Calculated properties

FeTeO3F in P21/c, V_O^{×} defect (site 3 of 3), 48-atom supercell / HSE06 hybrid DFT (remark: not the ground state) / calculated electronic gap between occupied and empty levels 1.027 eV / total magnetization of the cell 38 μB / highest spin magnetic moment among all atomic sites 4.197 μB
Ge5Si9C2 in Pm, neutral C vacancy (next to 4 Si), 32-atom cell / HSE06 hybrid DFT / calculated electronic gap between occupied and empty levels 0.000 eV